Simulation summary

With vdW-DF2, we obtain for Np2Ni2In (P4/mbm) (remark: not the ground state) a net magnetic moment μ of 1.4 μB/atom.
Calculations on the (11-20) surface of Ge4C (R-3m) (5.6 Å film) with vdW-DF2 (remark: doubtful: it includes the strain energy of another functional's geometry) yield a γ_surf of 0.3 J/m^2.
With GGA-PBEsol, we obtain for a (100) slab of KLaNb2O6 (I-42m) (11.3-Å-thick slab) a theoretical band gap of 0.0 eV.
Calculations on substitutional palladium on the zirconium site in ZrNi2Si2 (I4/mmm) (1 in every 5 substituted) with GGA-PBEsol yield a mean density of states in a window of roughly ±0.4 eV centred on EF of 0.572 states/eV per atom.